DFT results

formula, system, theory, remark, result
dried a-SiO2 substrate with strained Si exposed at the surface and free OH at 1.4 groups/nm², "reaction O-H* + Hf(MeCp)2Me(OMe) → O-Hf(MeCp)2Me* + MeOH (Hf(MeCp)2Me(OMe) = methoxo(methyl)bis(methylcyclopentadienyl)hafnium), supercell area of 1.45 nm²", rev-vdW-DF2//r2SCAN+rVV10, not checked against measurements; one patch of a glass that a learned potential made; the gaseous product is hardly bound there; the slab has a lower form, reaction energy (from the separated reactants to the adsorbed products) -0.79 eV
bare W(110) surface, "reaction [C4H9S]* + Mo(NMe2)4 → NMe2* + [C4H9S]Mo(NMe2)3 (Mo(NMe2)4 = tetrakis(dimethylamido)molybdenum) at a full inhibitor layer of butanethiol (bound by BuSH → C4H9S* + ½ H2; 6.1 per nm²), less one molecule per cell,, supercell area of 1.48 nm²", r2SCAN+rVV10, "not checked against measurements; from a constrained structure, not a true saddle; the reference layer relaxed to a lower form", transition-state energy (relative to the separated reactants) 4.79 eV; activation barrier (from the adsorbed state) 5.37 eV
amorphous HfO2 with 6.7 OH/nm², "reaction [CH3S]* + HfCl4 → Cl* + [CH3S]HfCl3 at a full inhibitor layer of methanethiol (bound by MeSH + OH* → CH3S* + H2O; 3.3 per nm²), less one molecule per cell,, A = 1.19 nm², P = 10 Pa", transition-state theory on rev-vdW-DF2//r2SCAN+rVV10, "not checked against measurements; from a constrained structure, not a true saddle; in the adsorbed product the ligand only bridges to the surface; one patch of a glass that a learned potential made; the true top may be higher; with estimated vibrations", log10 of the reverse rate constant in s⁻¹ (250 °C) 6.9
hydroxylated wurtzite ZnO(0001) (5.6 bridging OH/nm²), "MoCl5 adsorbed on a full inhibitor layer of (dimethylamino)trimethylsilane (bound by SiMe3(NMe2) + H* → SiC3H9* + C2H7N; 2.8 per nm²), supercell area of 1.44 nm²", rev-vdW-DF2//r2SCAN+rVV10, not checked against measurements; the polar slab has an unscreened field, molecular adsorption energy (negative if bound) -0.44 eV
bare Cu(111), "reaction Si2Cl6 → Si2Cl5* + Cl* at a full inhibitor layer of aniline (bound by aniline → C6H6N* + ½ H2; 5.4 per nm²), less one molecule per cell,, 1.48 nm² cell, gas at 10 Pa", transition-state theory on rev-vdW-DF2//r2SCAN+rVV10, "not checked against measurements; an unconfirmed saddle; the inhibitors move aside, over an unknown barrier; the product can fall back, so it assumes a further step that takes 1 s; with estimated vibrations", "log10 of the net rate per site in s⁻¹, ignoring competing reactions (250 °C) -26.4; log10 of the net rate per site in s⁻¹, ignoring competing reactions (400 °C) -23.3; log10 of the net rate per site in s⁻¹, ignoring competing reactions (550 °C) -21.3"
"Cu2O(100) with 5.6 bridging OH per nm² (a model of copper's native oxide), carrying the product of O-H* + CoCp2 → O-Co(C5H5)* + CpH", "reaction Co(C5H5)* + H2 → CoH(C5H5)* + H* (with that H on an atom that held the fragment), A = 1.43 nm², P = 10 Pa", transition-state theory on HSE06-D3(BJ)//r2SCAN+rVV10, not checked against measurements; a spin crossing wasn't calculated; the precursor's own reaction is doubtful, log10 of the reverse rate constant in s⁻¹ (250 °C) 1.9
TiN(100) (clean surface), "reaction MoCl5 → MoCl4* + Cl* at a full inhibitor layer of octylphosphonic acid (bound by OctPO3H2 → PC8H18O3* + ½ H2; 5.0 per nm²), supercell area of 1.78 nm²", rev-vdW-DF2//r2SCAN+rVV10, not checked against measurements; an unconfirmed saddle, "transition-state energy (relative to the separated reactants) 0.44 eV; shift of the transition-state energy by the inhibitor (inhibited less uninhibited surface, each at its best site) 5.27 eV"
distorted bare cubic TaN(100) surface, "inhibitor layer of (dimethylamino)trimethylsilane (bound by SiMe3(NMe2) → SiC5H14N* + ½ H2), supercell area of 1.54 nm²", RPBE//r2SCAN+rVV10, r2SCAN+rVV10 missed its lab check on layers' densities and losses; its electronic state is in doubt, saturation coverage (until sites run out or further molecules gain over 0.7 eV less than the first) 1.3 molecules per nm²
bare amorphous Al2O3 surface, "reaction Ru(EtCp)2 → Ru(EtCp)* + EtCp* (Ru(EtCp)2 = bis(ethylcyclopentadienyl)ruthenium) at a full inhibitor layer of aniline (bound by aniline → C6H6N* + H*; 2.7 per nm²), less one molecule per cell,, supercell area of 1.11 nm²", ωB97M-V//r2SCAN+rVV10, not checked against measurements; an unconfirmed saddle; crowded by its periodic images; one patch of a glass that a learned potential made, activation barrier (from the adsorbed state) 4.38 eV
"Si0.5Ge0.5(100)-(2×1), with one H on each dimer atom", "reaction Si-H* + SiH3Cl → Si-Cl* + SiH4, 1.22 nm² cell", ωB97M-V//r2SCAN+rVV10, not checked against measurements; one random arrangement of the alloy, reaction energy (from the separated reactants to the adsorbed products) -0.29 eV; reaction energy (from the separated reactants to the separated products) -0.07 eV; desorption energy of the gaseous product 0.22 eV
bare Ru(10-10), "reaction Ru(EtCp)2 → Ru(EtCp)* + EtCp* (Ru(EtCp)2 = bis(ethylcyclopentadienyl)ruthenium), 0.92 nm² cell", r2SCAN+rVV10, this method missed its lab check on barriers; a higher saddle may lie on the way; crowded by its periodic images; r2SCAN+rVV10's magnetism here may be an artefact; the saddle may be that of another motion, transition-state energy (relative to the separated reactants) -3.08 eV
amorphous MoO3 with 4.1 × 10¹⁴ OH/cm² (model of Mo native oxide), "reaction MoCl5 → MoCl4* + Cl* at a full inhibitor layer of bis(dimethylamino)dimethylsilane (bound by SiMe2(NMe2)2 + H* → SiC4H12N* + C2H7N; 2.0 per nm²), less one molecule per cell,, supercell area of 1.46 nm²", r2SCAN+rVV10, not checked against measurements; one patch of a glass that a learned potential made; the reference layer relaxed to a lower form; the top may be a constrained point on the way into the layer, "transition-state energy (relative to the separated reactants) -0.65 eV; activation barrier (from the adsorbed state) 0.79 eV; shift of the transition-state energy by the inhibitor (inhibited less uninhibited surface, each at its best site) 0.12 eV"